Computed values

[r2SCAN shifted to the HSE06 gap] K3NaOsO6 (R-3c): refractive index in the long-wavelength limit = 2.10, high-frequency relative permittivity = 4.42, index of refraction n for 589 nm light = 2.31, double refraction at long wavelengths = 0.015, birefringence at 589 nm = 0.004, direct absorption edge (α = 1 μm⁻¹) = 2.72 eV
[r2SCAN+U shifted to the HSE06 gap] BaSrNi2O6 (P-6m2): refractive index in the long-wavelength limit = 2.37, high-frequency relative permittivity = 5.60, index of refraction n for 589 nm light = 2.54, double refraction at long wavelengths = 0.262, birefringence at 589 nm = 0.320, V-number = 9.6
[r2SCAN+U shifted to the HSE06 gap] trigonal MnPaSbO6 (P-31c): refractive index in the long-wavelength limit = 2.00, high-frequency relative permittivity = 4.00, index of refraction n for 589 nm light = 2.05, double refraction at long wavelengths = 0.148, birefringence at 589 nm = 0.157, V-number = 31
[r2SCAN shifted to the HSE06 gap] rhombohedral Sr3CaRhO6 (R-3c): refractive index in the long-wavelength limit = 2.34, high-frequency relative permittivity = 5.49, index of refraction n for 589 nm light = 0.88, double refraction at long wavelengths = 0.294, birefringence at 589 nm = 1.154, direct absorption edge (α = 1 μm⁻¹) = 1.55 eV
[r2SCAN shifted to the HSE06 gap] trigonal BaLuIO6 (P312): refractive index in the long-wavelength limit = 1.78, high-frequency relative permittivity = 3.19, index of refraction n for 589 nm light = 1.81, double refraction at long wavelengths = 0.051, birefringence at 589 nm = 0.056, V-number = 43
[r2SCAN shifted to the HSE06 gap] rhombohedral ScIn2CrS6 (R3): refractive index in the long-wavelength limit = 2.81, high-frequency relative permittivity = 7.91, index of refraction n for 589 nm light = 3.16, double refraction at long wavelengths = 0.010, birefringence at 589 nm = 0.030, direct absorption edge (α = 1 μm⁻¹) = 2.48 eV
[r2SCAN+U shifted to the HSE06 gap] trigonal Rb3Li2UBr9 (P-3m1): refractive index in the long-wavelength limit = 1.74, high-frequency relative permittivity = 3.01, index of refraction n for 589 nm light = 1.77, double refraction at long wavelengths = 0.007, birefringence at 589 nm = 0.009, V-number = 26
[r2SCAN+rVV10 shifted to the HSE06 gap] (H3O)HSO4 (P21/c): refractive index in the long-wavelength limit = 1.53, high-frequency relative permittivity = 2.34, index of refraction n for 589 nm light = 1.54, double refraction at long wavelengths = 0.058, birefringence at 589 nm = 0.059, V-number = 90
[r2SCAN shifted to the HSE06 gap] PtRhF6 (P-1): refractive index in the long-wavelength limit = 2.14, high-frequency relative permittivity = 4.58, index of refraction n for 589 nm light = 2.36, double refraction at long wavelengths = 0.132, birefringence at 589 nm = 0.194, direct absorption edge (α = 1 μm⁻¹) = 2.33 eV
[r2SCAN+U shifted to the HSE06 gap] monoclinic Sr5Ca3Mn7TiO24 (Cm): refractive index in the long-wavelength limit = 2.55, high-frequency relative permittivity = 6.50, index of refraction n for 589 nm light = 2.90, double refraction at long wavelengths = 0.018, birefringence at 589 nm = 0.042, direct absorption edge (α = 1 μm⁻¹) = 2.34 eV
[r2SCAN shifted to the HSE06 gap] triclinic PdSn(BO3)2 (P-1): refractive index in the long-wavelength limit = 1.92, high-frequency relative permittivity = 3.67, index of refraction n for 589 nm light = 1.96, double refraction at long wavelengths = 0.235, birefringence at 589 nm = 0.265, V-number = 28
[r2SCAN+rVV10 shifted to the HSE06 gap] Na2PHS4 (Pmn21): refractive index in the long-wavelength limit = 1.93, high-frequency relative permittivity = 3.73, index of refraction n for 589 nm light = 1.99, double refraction at long wavelengths = 0.037, birefringence at 589 nm = 0.039, V-number = 21
[r2SCAN shifted to the HSE06 gap] monoclinic IrSiTe (P21/c): refractive index in the long-wavelength limit = 3.90, high-frequency relative permittivity = 15.2, index of refraction n for 589 nm light = 4.86, double refraction at long wavelengths = 0.280, birefringence at 589 nm = 0.615, direct absorption edge (α = 1 μm⁻¹) = 1.75 eV
[r2SCAN shifted to the HSE06 gap] rhombohedral NaVS2 (R3m): refractive index in the long-wavelength limit = 2.80, high-frequency relative permittivity = 7.82, index of refraction n for 589 nm light = 2.77, double refraction at long wavelengths = 0.893, birefringence at 589 nm = 0.553, direct absorption edge (α = 1 μm⁻¹) = 1.68 eV
[r2SCAN shifted to the HSE06 gap] AgAuP3 (C2/m): refractive index in the long-wavelength limit = 3.55, high-frequency relative permittivity = 12.6, index of refraction n for 589 nm light = 4.52, double refraction at long wavelengths = 0.325, birefringence at 589 nm = 1.131, direct absorption edge (α = 1 μm⁻¹) = 1.45 eV
[r2SCAN shifted to the HSE06 gap] orthorhombic Mg2SnO4 (Pbam): refractive index in the long-wavelength limit = 1.78, high-frequency relative permittivity = 3.17, index of refraction n for 589 nm light = 1.80, double refraction at long wavelengths = 0.042, birefringence at 589 nm = 0.047, V-number = 47
[r2SCAN+U shifted to the HSE06 gap] monoclinic CoTeO4 (P21/c): refractive index in the long-wavelength limit = 2.11, high-frequency relative permittivity = 4.46, index of refraction n for 589 nm light = 2.21, double refraction at long wavelengths = 0.121, birefringence at 589 nm = 0.123, direct absorption edge (α = 1 μm⁻¹) = 2.75 eV
[r2SCAN+rVV10 shifted to the HSE06 gap] monoclinic Li2PbGeTe4 (Cm): refractive index in the long-wavelength limit = 3.12, high-frequency relative permittivity = 9.72, index of refraction n for 589 nm light = 4.07, double refraction at long wavelengths = 0.198, birefringence at 589 nm = 0.499, direct absorption edge (α = 1 μm⁻¹) = 1.64 eV
[r2SCAN+U+rVV10 shifted to the HSE06 gap] trigonal Rb2LiCrCl6 (P-3m1): refractive index in the long-wavelength limit = 1.76, high-frequency relative permittivity = 3.09, index of refraction n for 589 nm light = 1.79, double refraction at long wavelengths = 0.006, birefringence at 589 nm = 0.006, V-number = 30
[r2SCAN shifted to the HSE06 gap + spin-orbit coupling] cubic FrPaTe3 (Pm-3m): refractive index in the long-wavelength limit = 3.70, high-frequency relative permittivity = 13.7, index of refraction n for 589 nm light = 2.83, direct absorption edge (α = 1 μm⁻¹) = 0.53 eV, theoretical absorption onset relative to the band gap = 0.05 eV, direct absorption edge (α = 10 μm⁻¹) = 0.74 eV
[r2SCAN shifted to the HSE06 gap] orthorhombic Ca2In2O5 (Pnma): refractive index in the long-wavelength limit = 1.92, high-frequency relative permittivity = 3.67, index of refraction n for 589 nm light = 1.97, double refraction at long wavelengths = 0.022, birefringence at 589 nm = 0.027, direct absorption edge (α = 1 μm⁻¹) = 3.46 eV
[r2SCAN shifted to the HSE06 gap] orthorhombic K3CuGe4 (Pmmn): refractive index in the long-wavelength limit = 2.97, high-frequency relative permittivity = 8.83, index of refraction n for 589 nm light = 3.72, double refraction at long wavelengths = 0.768, birefringence at 589 nm = 1.274, direct absorption edge (α = 1 μm⁻¹) = 1.73 eV
[r2SCAN+rVV10 shifted to the HSE06 gap] antiperovskite Rb3AuO (Pm-3m): refractive index in the long-wavelength limit = 2.09, high-frequency relative permittivity = 4.38, index of refraction n for 589 nm light = 1.81, direct absorption edge (α = 1 μm⁻¹) = 1.08 eV, theoretical absorption onset relative to the band gap = 0.09 eV, direct absorption edge (α = 10 μm⁻¹) = 3.89 eV
[r2SCAN shifted to the HSE06 gap] monoclinic ordered CuGa0.5Al0.5SeS (C2): refractive index in the long-wavelength limit = 2.57, high-frequency relative permittivity = 6.61, index of refraction n for 589 nm light = 2.81, double refraction at long wavelengths = 0.011, birefringence at 589 nm = 0.037, direct absorption edge (α = 1 μm⁻¹) = 2.28 eV